Computed values

| Crystal | System | Functional | Remark | Result |
|---|---|---|---|---|
| bare monoclinic HfO2(-111) | Cl atom (bonded to Si, and to Hf of the surface) of intact adsorbed SiMe3Cl, coverage 0.76 per nm² | r²SCAN ΔSCF on r²SCAN+rVV10 geometries | not checked against measurements; at best metastable, as a reacted form is lower | Cl 2p3/2 core-electron binding energy (CEBE) shift referenced to Cl attached to Si in an isolated Si(CH3)3Cl molecule 0.12 eV; initial-state part of the Cl 2p3/2 shift (relative to Cl bonded to Si in gaseous SiMe3Cl) 1.49 eV; final-state (screening) part of the Cl 2p3/2 shift (relative to Cl bonded to Si in gaseous SiMe3Cl) -1.37 eV |
| hydroxylated α-Al2O3(0001), with 15.3 bridging OH per nm² | Cl atom (in ClH2Si; bonded to Si; accepting an H bond from O) of the adsorbed product of the step O-H* + SiH2Cl2 → O-SiH2Cl* + HCl, coverage 0.73 per nm² | PBEsol ΔSCF on r²SCAN+rVV10 geometries | not checked against measurements; the product may have lower forms | Cl 2p3/2 XPS chemical shift referenced to the Cl atom bonded to Si in the free SiH<sub>2</sub>Cl<sub>2</sub> molecule -2.19 eV |
| bare β-Si<sub>3</sub>N<sub>4</sub> (0001) surface | Cl atom (bonded to Si of the surface) of reacted BCl3 (split into BCl2 (on N and Si) and Cl (on Si)), θ = 0.67 nm⁻² | PBEsol ΔSCF on r²SCAN+rVV10 geometries | not checked against measurements; the surface is metastable, as it has a lower form; other products may be lower | Cl 2p3/2 XPS chemical shift referenced to the Cl atom bonded to B in the free BCl<sub>3</sub> molecule -1.67 eV |
| bare (111)-oriented copper surface | Cl atom (bonded to Si, and to Cu of the surface) of intact adsorbed SiMe3Cl, θ = 1.14 nm⁻² | RPBE ΔSCF on r²SCAN+rVV10 geometries | not checked against measurements; the hole is probably overscreened in this small cell | core-level Cl 2p3/2 binding-energy shift (relative to Cl bonded to Si in gaseous SiMe3Cl, after adding the adsorbate-free surface's work function) -0.95 eV |
| (2×2)-O_hcp/Ru(0001) at θ_O = 0.25 | Cl atom (bonded to 3 Ru of the surface) of the adsorbed product of the step HfCl4 → HfCl3* + Cl*, θ = 0.99 nm⁻² | RPBE ΔSCF on r²SCAN+rVV10 geometries | not checked against measurements; the product may have lower forms | Cl 2p3/2 XPS chemical shift referenced to Cl bonded to Hf in the free HfCl<sub>4</sub> molecule after addition of the adsorbate-free surface's work function -2.44 eV |
| bare (110)-oriented molybdenum surface | Cl atom (in Cl3W; bonded to W, and to 2 Mo of the surface; Cl-W 2.68 Å, Cl-surface Mo 2.60 to 2.68 Å) of the adsorbed product of the step WCl4* → WCl3* + Cl* (earlier: WCl5 dissociates at its bond to Cl), θ = 0.89 nm⁻² | PBEsol ΔSCF on r²SCAN+rVV10 geometries | not checked against measurements; the product may have lower forms | Cl 2p3/2 XPS chemical shift referenced to Cl bonded to H in the free HCl molecule after addition of the adsorbate-free surface's work function -3.71 eV |
| clean bixbyite In<sub>2</sub>O<sub>3</sub>(111) surface | Cl atom (bonded to 2 In of the surface) of reacted SiMe3Cl (split into C3H9Si (on O) and Cl (on In)), θ = 0.56 nm⁻² | r²SCAN ΔSCF on r²SCAN+rVV10 geometries | not checked against measurements; other products may be lower | Cl 2p3/2 core-electron binding energy (CEBE) shift referenced to Cl attached to Si in an isolated Si(CH3)3Cl molecule -1.80 eV; initial-state part of the Cl 2p3/2 shift (relative to Cl bonded to Si in gaseous SiMe3Cl) 0.10 eV; final-state (screening) part of the Cl 2p3/2 shift (relative to Cl bonded to Si in gaseous SiMe3Cl) -1.90 eV |
| clean amorphous InGaZnO<sub>4</sub> surface | Cl atom (bonded to Ti) of intact adsorbed TiCl4, θ = 0.86 nm⁻² | r²SCAN ΔSCF on r²SCAN+rVV10 geometries | not checked against measurements; one small patch, and a learned potential made the glass | Cl 2p3/2 XPS chemical shift referenced to the Cl atom bonded to Ti in the free TiCl<sub>4</sub> molecule -1.82 eV; Cl 2p3/2 binding-energy shift excluding final-state relaxation, relative to Cl bound to Ti in gaseous TiCl<sub>4</sub> -0.43 eV; final-state contribution to the Cl 2p3/2 core-level shift relative to Cl bonded to Ti in gas-phase TiCl<sub>4</sub> -1.39 eV |
| Si0.5Ge0.5(100), with OH on each dimer's Si and H on its Ge, on alternate sides of the row | Cl atom (in Cl3Hf; bonded to Hf; accepting an H bond from O; one of 3 alike) of the adsorbed product of the step O-H* + HfCl4 → O-HfCl3* + HCl, coverage 0.82 per nm² | r²SCAN ΔSCF on r²SCAN+rVV10 geometries | not checked against measurements; one random arrangement of the alloy; the product may have lower forms | Cl 2p3/2 XPS chemical shift referenced to the Cl atom bonded to Hf in the free HfCl<sub>4</sub> molecule -1.67 eV; Cl 2p3/2 binding-energy shift excluding final-state relaxation, relative to Cl bound to Hf in gaseous HfCl<sub>4</sub> -0.40 eV; final-state contribution to the Cl 2p3/2 core-level shift relative to Cl bonded to Hf in gas-phase HfCl<sub>4</sub> -1.27 eV |
| bare NiAl(110) | Cl atom (bonded to Al and Ni of the surface) of reacted SiMe2Cl2 (split into C2H6ClSi (on Al and Ni) and Cl (on Al and Ni)), coverage 1.08 per nm² | r²SCAN ΔSCF on r²SCAN+rVV10 geometries | not checked against measurements; other products may be lower | core-level Cl 2p3/2 binding-energy shift (relative to Cl bonded to Si in gaseous SiMe2Cl2, after adding the adsorbate-free surface's work function) -2.45 eV; initial-state part of the Cl 2p3/2 shift (relative to Cl bonded to Si in gaseous SiMe2Cl2, after adding the adsorbate-free surface's work function) 0.70 eV; final-state (screening) part of the Cl 2p3/2 shift (relative to Cl bonded to Si in gaseous SiMe2Cl2, after adding the adsorbate-free surface's work function) -3.15 eV |
| bare, unpassivated (110) RuAl | Cl atom (bonded to Ti, and to Ru of the surface; one of 4 alike) of intact adsorbed TiCl4, θ = 1.00 nm⁻² | RPBE ΔSCF on r²SCAN+rVV10 geometries | not checked against measurements; partly dissociated, with a bond stretched by over 18%; at best metastable, as a reacted form is lower | Cl 2p3/2 XPS chemical shift referenced to Cl bonded to Ti in the free TiCl<sub>4</sub> molecule after addition of the adsorbate-free surface's work function -2.80 eV |
| bare Ge(100), with buckled dimers (p(2×2)) | Cl atom (in Cl3Si; bonded to Si; one of 3 alike) of reacted SiCl4 (split into Cl3Si (on Ge) and Cl (on Ge)), coverage 0.78 per nm² | HSE06 ΔSCF on r²SCAN+rVV10 geometries | not checked against measurements; other products may be lower | Cl 2p3/2 XPS chemical shift referenced to the Cl atom bonded to Si in the free SiCl<sub>4</sub> molecule -2.20 eV |
| bare (0001)-oriented cobalt surface | Cl atom (in BCl; bonded to B) of reacted BCl3 (split into BCl (on Co) and 2 × Cl (on Co)), θ = 1.19 nm⁻² | PBEsol ΔSCF on r²SCAN+rVV10 geometries | not checked against measurements; other products may be lower | Cl 2p3/2 XPS chemical shift referenced to Cl bonded to B in the free BCl<sub>3</sub> molecule after addition of the adsorbate-free surface's work function -2.70 eV |
| bare (111)-oriented iridium surface | Cl atom (bonded to Mo, and to Ir of the surface; Cl-Mo 2.82 Å, Cl-surface Ir 2.36 Å) of intact adsorbed MoOCl4, θ = 0.98 nm⁻² | RPBE ΔSCF on r²SCAN+rVV10 geometries | not checked against measurements; partly dissociated, with a bond stretched by over 18%; at best metastable, as a reacted form is lower | Cl 2p3/2 XPS chemical shift referenced to Cl bonded to Mo in the free MoOCl<sub>4</sub> molecule after addition of the adsorbate-free surface's work function -2.68 eV |
| silanol-terminated SiO<sub>2</sub> (α-cristobalite, (101) face) with 4.9 single ≡Si–OH sites per nm² | Cl atom (in Cl3HMo; bonded to Mo; accepting 2 H bonds from O; one of 3 alike) of the adsorbed product of the step O-MoCl4* + AlHMe2 → O-MoHCl3* + AlMe2Cl (earlier: MoCl5 binds at O-H and loses Cl as HCl), θ = 0.61 nm⁻² | HSE06 ΔSCF on r²SCAN+rVV10 geometries | not checked against measurements; the product may have lower forms | Cl 2p3/2 XPS chemical shift referenced to the Cl atom bonded to H in the free HCl molecule -2.15 eV |
| bare AlN(10-10) | Cl atom (bonded to Mo, and to Al of the surface) of intact adsorbed MoO2Cl2, coverage 1.08 per nm² | PBEsol ΔSCF on r²SCAN+rVV10 geometries | not checked against measurements; partly dissociated, with a bond stretched by over 18%; at best metastable, as a reacted form is lower | Cl 2p3/2 XPS chemical shift referenced to the Cl atom bonded to Mo in the free MoO<sub>2</sub>Cl<sub>2</sub> molecule -2.35 eV |
| pristine anatase TiO<sub>2</sub>(101) | Cl atom (bonded to Ti of the surface) of the adsorbed product of the step MoO2Cl2 → MoO2Cl* + Cl*, θ = 0.86 nm⁻² | HSE06 ΔSCF on r²SCAN+rVV10 geometries | not checked against measurements; the product may have lower forms | Cl 2p3/2 XPS chemical shift referenced to the Cl atom bonded to Mo in the free MoO<sub>2</sub>Cl<sub>2</sub> molecule -3.38 eV |
| OH/H-terminated Si(100)-(2×1) (one of each per dimer, all OH on the same side of the dimer row) | Cl atom (bonded to B; one of 3 alike) of intact adsorbed BCl3, θ = 0.85 nm⁻² | PBEsol ΔSCF on r²SCAN+rVV10 geometries | not checked against measurements; at best metastable, as a reacted form is lower | Cl 2p3/2 XPS chemical shift referenced to the Cl atom bonded to B in the free BCl<sub>3</sub> molecule -3.34 eV |
| bare Rh(111) | Cl atom (bonded to 3 Rh of the surface) of reacted HCl (split into Cl (on Rh) and H (on Rh)), coverage 1.01 per nm² | PBEsol ΔSCF on r²SCAN+rVV10 geometries | not checked against measurements; other products may be lower | Cl 2p3/2 XPS chemical shift referenced to Cl bonded to H in the free HCl molecule after addition of the adsorbate-free surface's work function -3.33 eV |
| bare (110)-oriented tungsten surface | Cl atom (in Cl3MoO; bonded to Mo, and to 3 W of the surface) of the adsorbed product of the step MoOCl4 → MoOCl3* + Cl*, θ = 0.88 nm⁻² | RPBE ΔSCF on r²SCAN+rVV10 geometries | not checked against measurements; not fully relaxed in its magnetic state; the product may have lower forms | Cl 2p3/2 XPS chemical shift referenced to Cl bonded to Mo in the free MoOCl<sub>4</sub> molecule after addition of the adsorbate-free surface's work function -1.35 eV |
| CoSi<sub>2</sub>(111) without adsorbates, its outer trilayer consisting of one Co plane between two Si planes | Cl atom (bonded to Si and Co of the surface) of reacted SiH2Cl2 (split into ClH2Si (on Co and Si) and Cl (on Co and Si)), θ = 0.91 nm⁻² | r²SCAN ΔSCF on r²SCAN+rVV10 geometries | not checked against measurements; other products may be lower | Cl 2p3/2 XPS chemical shift referenced to Cl bonded to Si in the free SiH<sub>2</sub>Cl<sub>2</sub> molecule after addition of the adsorbate-free surface's work function -2.39 eV; Cl 2p3/2 BE shift, initial-state part (adsorbate-free surface WF added, reference: Cl bonded to Si in gas-phase SiH<sub>2</sub>Cl<sub>2</sub>) 0.89 eV; final-state contribution to the Cl 2p3/2 core-level shift relative to Cl bonded to Si in gas-phase SiH<sub>2</sub>Cl<sub>2</sub>, with the work function of the adsorbate-free surface added -3.28 eV |
| bare (-111) surface of monoclinic ZrO<sub>2</sub> | Cl atom (bonded to Hf, and to 2 Zr of the surface) of intact adsorbed HfCl4, θ = 0.75 nm⁻² | PBEsol ΔSCF on r²SCAN+rVV10 geometries | not checked against measurements; partly dissociated, with a bond stretched by over 18% | Cl 2p3/2 XPS chemical shift referenced to the Cl atom bonded to Hf in the free HfCl<sub>4</sub> molecule -2.48 eV |